Q: What does r²SCAN ΔSCF on r²SCAN+rVV10 geometries give for a surface Al atom (bonded to 4 O, and to C of the adsorbate; 1.7 Å below the adsorbate-free surface's top heavy atom) beside intact adsorbed 1,3-dimethylimidazol-2-ylidene on amorphous Al2O3 with 7.2 OH groups/nm² (coverage 0.90 × 10¹⁴ cm⁻²) (remark: one small patch, and a learned potential made the glass; the surface is metastable, as it has a lower form; its calibration, in a metal, may not carry over)?
A: The Al 2p3/2 BE (vs. E_vac of the adsorbate-free surface, one-point calibration to experiment) is 79.58 eV.

Task: estimate the PBEsol ΔSCF on r²SCAN+rVV10 geometries result for a surface Al atom (bonded to 6 Ni and 2 Al, and to 2 F and N of the adsorbate; 0.4 Å above the adsorbate-free surface's top heavy atom) beside reacted NF3 (split into N (on Al and Ni) and 3 × F (on Al)) on bare NiAl(110) (coverage 1.08 per nm²) (remark: its lab check passed, but had no case like this; its calibration, in a metal, may not carry over; other products may be lower).
Answer: binding energy E_b of the aluminum 2p3/2 level with respect to the Fermi energy after calibration to one experimental line 73.93 eV